Calculated properties

According to r²SCAN+SOC, TiIrRhIn (space group I-4m2) has a calculated Eg of 0.00 eV.
According to evGW0@r²SCAN, LiAgF2 (space group P6_3/mmc) has a calculated Eg of 4.41 eV.
At the HISS level, Nb3Cr (space group P4/mmm) shows a volume per atom of 16.3 Å³ per atom.
According to DFT-PBEsol, Li2TaBiO6 (space group R3) ((0001) in-plane biaxial strain of +0.5%) has a volume per atom of 11.1 Å³ per atom.
At the DFT-r2SCAN level, TaRuCo (space group P6_3/mmc) (-3% [0001] uniaxial strain) shows a volume per atom of 13.4 Å³ per atom.
At the DFT-PBEsol level, Ga6NP2As3 (space group P3m1) shows a heat of formation of -0.23 eV per atom.
According to DFT-r2SCAN, Hf2ZrN (space group C2) has a volume per atom of 17.7 Å³ per atom.
At the DFT-PBEsol level, ordered Mg0.5Hg0.25Zn0.25Te0.75Se0.25 (space group Pm) shows a volume per atom of 30.5 Å³ per atom.